DFT results

crystal & symmetry & case & theory & remark & theoretical bandgap [eV] \\
\hline
Ge2H6O2Se & Cmcm & on the lattice of Ge2H6O2S & HSE06+D3 & - & 3.84 \\
MnAl & Pm3̄m & -1.5% uniaxial strain parallel to [111] & r2SCAN & - & 0.00 \\
Ca2ZnSb2 & C2/m & - & PBEsol & - & 0.00 \\
LaFeCN & P4/nmm & - & PBEsol & - & 0.00 \\
ScAgCu₂F₈ & I4̄ & biaxially strained by +2.4% in the (001) plane & PBEsol & doubtful: the gap is so narrow that the bands may be crossed or inverted & 0.03 \\
Rb2LiAuH6 & I4/mmm & +1% uniaxial strain along [100], other dimensions held & RS-DDH & - & 4.46 \\
K₂CAs₂ & C2/m & - & PBEsol & - & 1.31 \\
anhydrous copper nitroprusside (FeCuC₅N₆O) & - & biaxially strained by -0.8% in the (110) plane & HSE06 & - & 3.92 \\
NpSb₂ & Cmce & - & HSE06 & - & 0.00 \\
C₂H₈ClNOSn & P1̄ & - & GW (G₀W₀@PBEsol) & - & 5.64 \\
CsK₂Cl₃ & P3̄m1 & - & CAM-B3LYP & - & 9.20 \\
CoNi₃Sn₂ & P3̄m1 & biaxially strained by -2.4% in the (0001) plane & HISS & - & 0.00 \\
C₆Br₄O₆Ru₂ & C2/m & - & HSE06+D3 & - & 3.55 \\
GaCu2Ag & P4/mmm & on the lattice of AuCu2Ag & PBEsol & - & 0.00 \\
W₃MoGe₂Si₆ & Pm & +3% uniaxial strain parallel to [010] & AM05 & - & 0.00 \\
CH₇N₇O₄ & Pc & biaxially strained by +0.75% in the (001) plane & LDA & - & 2.31 \\